thiophene adsorbed on hydroxylated monoclinic HfO2(-111), with 2.3 terminal OH and 2.3 bridging OH per nm² (coverage 0.76 per nm², intact) was studied in r2SCAN+rVV10, where its shortest interfacial S-Hf bond, adsorbate S to substrate Hf equals 2.92 angstrom and its largest Δr(S–C) upon adsorption equals 0.015 angstrom.